Calculated properties

Calculations on a neutral Cu vacancy (V_Cu) (next to 6 Cu and 8 Ti) in Ti₄MoCu₃ [P4/mmm, tetragonal] (32-atom supercell, referenced to the pure elements) with GGA-PBEsol yield an E_form of 1.42 eV.
With rev-vdW-DF2, we obtain for Cu-site Cd (Cd_Cu) in RbCuTe₃ [C2/c, monoclinic] (sublattice concentration 1/6) (remark: doubtful: it includes the strain energy of another functional's geometry) a substitution energy of -0.31 eV.
With r²SCAN, we obtain for a (110)-oriented Ag₄CuAl₃ surface [P2/m, monoclinic] (12.3 Å thick film) a workfunction of 4.55 eV.
Calculations on a (112̄0)-oriented Hg₃ZnSe₂Te₂ surface [R3m, rhombohedral] (11.0 Å thick film) with AM05 yield an ionisation energy of 5.06 eV.
Calculations on a (010)-oriented W₄Mo₂C₃ surface [Cm, monoclinic] (4.5 Å thick film) with GGA-PBEsol yield a workfunction of 4.40 eV.
Calculations on neutral interstitial P (Pᵢ) in Ga₄Al₄N₇P [Cm, monoclinic] (simulation box of 32 atoms) with HSE12 (remark: doubtful) yield a total spin magnetic moment of the cell of 0.000 μ_B and a maximum spin magnetic moment on a single atom of 0.135 μ_B.
Calculations on In-site Zn (Zn_In) (site 1 of 3) in In₅Al₂As₇ [I4̄m2, tetragonal] (sublattice concentration 1/10) with LDA (remark: doubtful: it includes the strain energy of another functional's geometry) yield a substitution energy of 0.53 eV.
Calculations on a neutral Cl vacancy (V_Cl) (next to 1 Fr and 5 Tl) in FrTl₂Cl₃ [I4/mmm, tetragonal] (30-atom supercell, referenced to the pure elements) with r²SCAN yield an E_form of 3.51 eV.
Calculations on a neutral In-on-Cu antisite (In_Cu) in ScCoCuIn [F4̄3m, cubic] (simulation box of 32 atoms) with PBEsol+DMFT yield a largest local d moment surviving at long times in the paramagnet of 0.690 μ_B and a highest instantaneous on-site magnetic moment of the d electrons of 1.504 μ_B.
With r²SCAN, we obtain for Ni3Cu2Ga [Cmmm] an average volume per atom of 11.2 Å3/atom.
Calculations on S substituting for Te in AgCuAl2Te4 [I-4] (1 in 16) with PET-OMAD-S (machine-learned potential) yield a substitution energy of -0.75 eV.
Calculations on Pt₅Pd₂Zn [C2/m, monoclinic] with r2SCAN+SOC yield a DOS within ~0.4 eV of E_F of 0.940 states/eV per atom.